Calculated properties

[LAK on r2SCAN geometries] reduced-density amorphous InGaZnO₄ (ρ = 5.53 g cm⁻³), O atom (bonded to 1 In and 2 Zn; 3.83 Å from the defect) at interstitial H (charge +1; as a hydroxyl; nearest metals Zn at 2.4 Å, Ga at 2.6 Å, Ga at 2.6 Å, In at 3.1 Å and Zn at 3.2 Å) (remark: such values missed their lab check; a learned potential made the glass): ¹⁷O quadrupole coupling constant (C_Q) = 4.11 MHz